{"compound": "RhRuZrMg", "space_group": "F-43m, #216", "method": "GGA-PBEsol", "N(E) within ~0.2 eV of E_F [states/eV per atom]": 0.596, "average band velocity magnitude at E_F [10⁵ m/s]": 5.041, "shear modulus (VRH average) [GPa]": 74.13, "isotropic Young's modulus in the Voigt–Reuss–Hill (VRH) scheme [GPa]": 193.6, "elastic modulus C11 [GPa]": 266.3, "elastic modulus C12 [GPa]": 116.5}
{"compound": "GaLa5Se4", "space_group": "I4/m, #87", "system": "(100) face, film 14.4 angstroms in thickness", "method": "GGA-PBEsol", "N(E) within ~0.2 eV of E_F [states/eV per atom]": 0.582}